DFT results

crystal; theory; Hirshfeld charge q(Ru) in the first product [e]; length of the new carbon–chlorine bond in the second reaction product [Å]; second-product Mayer bond order for the newly created C–Cl bond; C Hirshfeld charge (product 2) [e]
abstraction reaction RuCl4 + CH3 → RuCl3 + CH3Cl in the gas phase; ωB97X-D3(BJ); 0.49; 1.77; 0.97; -0.08